Simulation summary

Within DFT-r2SCAN, rhombohedral strontium gallium arsenide SrGa2As2 in R-3m is found to have a magnetic moment per atom of 0.00 μB per atom.

trigonal Al2K2As2O7 in P3 was studied in r2SCAN+rVV10, where its magnetic moment per atom equals 0.00 μB per atom.

tetragonal Ba9H4F14 in I4mm was studied in DFT-r2SCAN, where its magnetic moment per atom equals 0.00 μB per atom.

V2O5 in Pmmn was studied in PBE0, where its magnetic moment per atom equals 0.00 μB per atom.

Within rev-vdW-DF2, moschelite (HgI) in I4/mmm is found to have a magnetic moment per atom of 0.00 μB per atom.

tetragonal BaHI in P4/nmm was studied in DFT-PBEsol, where its magnetic moment per atom equals 0.00 μB per atom.

tetragonal Li-Pd-Pb compound Li3Pd4Pb in P4/mmm was studied in DFT-PBEsol, where its magnetic moment per atom equals 0.00 μB per atom.

Within DFT-PBEsol, cubic Sc-Pd-Sn compound ScPdSn in F-43m is found to have a magnetic moment per atom of 0.00 μB per atom.

Within DFT-r2SCAN, orthorhombic Cs-Au compound CsAu3 in Cmcm is found to have a magnetic moment per atom of 0.00 μB per atom.

CsClF2 in P4/mmm was studied in DFT-r2SCAN, where its magnetic moment per atom equals 0.00 μB per atom.

Within DFT-r2SCAN, tetragonal Rh-Be compound Rh2Be in I4/mmm is found to have a magnetic moment per atom of 0.00 μB per atom.

Within BEEF-vdW, monoclinic CaI2O6 in P21 is found to have a magnetic moment per atom of 0.00 μB per atom.

orthorhombic perovskite CaCsI3 was studied in r2SCAN+rVV10, where its magnetic moment per atom equals 0.00 μB per atom.

tetragonal rubidium zinc arsenide RbZnAs in P4/nmm was studied in r2SCAN+rVV10, where its magnetic moment per atom equals 0.00 μB per atom.

Within DFT-r2SCAN, hexagonal Hf-Re compound HfRe2 in P63/mmc is found to have a magnetic moment per atom of 0.00 μB per atom.

hexagonal calcium zinc silicide CaZnSi in P63/mmc was studied in r2SCAN+rVV10, where its magnetic moment per atom equals 0.00 μB per atom.